DFT results

tetragonal Co-In compound CoIn3 [P42/mnm] by r2SCAN meta-GGA => E_form -0.01 eV/atom